Computed values

| formula | system | functional | shortest Si-Ru distance [Å] | shortest Si-Al distance [Å] | Bader charge of the Si solute [e] | expansion normal to the boundary, relative to the clean one [Å] |
|---|---|---|---|---|---|---|
| Σ9(221)[1-10] STGB in CsCl-type RuAl with Si substituted for Al | 1.25 solutes per nm² of boundary | r²SCAN | 2.27 | 2.75 | 0.69 | -0.01 |